Compound; System; Method; Remark; Result
perovskite-structured PbTiO₃; (111) film at -2% biaxial strain, space group P1, pseudocubic axes a ≤ b ≤ c; DFT-PBEsol; "the same calculation in PBEsol on the r2SCAN+rVV10 structure missed its lab check; functionals give different space groups"; "ion-clamped dielectric constant in the a direction 7.70; relative permittivity at optical frequencies for E ∥ b 7.50; high-frequency dielectric constant along c 7.43"
3C-SiC(001)-2×1 with the rest of the surface covered by H; reaction SiH2Cl2(g) → SiHCl2* + H* (dissociative adsorption) at the two atoms of one dimer (bare Si and bare Si), 1.52 nm² cell; transition-state theory on rev-vdW-DF2//r²SCAN+rVV10; "r2SCAN+rVV10 missed its lab check on barriers; a barrierless path may exist"; "log rate (base 10, s⁻¹ per free site) with the gas at 1 Torr as the initial state, at 1100 °C 2.0; log rate (base 10, s⁻¹ per free site) with the gas at 1 Torr as the initial state, at 1350 °C 2.0; log rate (base 10, s⁻¹ per free site) with the gas at 1 Torr as the initial state, at 1600 °C 2.0; log10 of the surface reaction rate constant in s⁻¹, starting from the adsorbed state, at 1100 °C 11.5; log10 of the surface reaction rate constant in s⁻¹, starting from the adsorbed state, at 1350 °C 11.6"